[Te(C4H3O6)(OH)4]⁻ anion in water, octahedral, singlet, ligand bound by 2 alcohol O, protonated at carboxyl O; ligand, in any protonation state: L-tartrate by B3LYP-D4/C-PCM with 12 explicit outer waters → average of the Te–O(alcohol) bond lengths 2.022 Å, mean bond length ⟨Te–OH⟩ 1.955 Å, number of solute–outer water hydrogen bonds with the solute as donor 3, number of hydrogen bonds accepted from outer-sphere water molecules 10